hexagonal diamond Si, substitutional N, optimal growth conditions for forming the defect | r2SCAN with HSE06 band edges | E_form (E_F at midgap) 3.83 eV
Al4GeO8 (No. 12), Ge-site vacancy, optimal growth conditions for forming the defect | r2SCAN with HSE06 band edges (remark: further charges may be stable) | E_form (E_F at midgap) 6.91 eV
Rh2BaSi9 (No. 15), Si-site As, 4e site, x = 0, y = 0.75, z = 0.25, in the growth limit that most favours the defect | r2SCAN with HSE06 band edges (remark: further charges may be stable) | E_form (E_F at midgap) 0.94 eV
SnAg2TeS2 (No. 44), Te-on-S antisite, optimal growth conditions for forming the defect | r2SCAN+rVV10 with HSE06 band edges | E_form (E_F at midgap) 0.04 eV
magnesite (MgCO3), O-site Cl, optimal growth conditions for forming the defect | r2SCAN with HSE06 band edges | E_form (E_F at midgap) 3.63 eV
AlAgP2S6 (No. 43), Al-site vacancy, optimal growth conditions for forming the defect | r2SCAN with HSE06 band edges (remark: further charges may be stable) | E_form (E_F at midgap) 1.20 eV
scheelite-type MoCaO4, O-site Cl, optimal growth conditions for forming the defect | r2SCAN with HSE06 band edges (remark: further charges may be stable) | E_form (E_F at midgap) 1.24 eV
pyrite-type GeN2 (Pa-3), interstitial H, in the growth that favours it most | r2SCAN with HSE06 band edges | E_form (E_F at midgap) 2.96 eV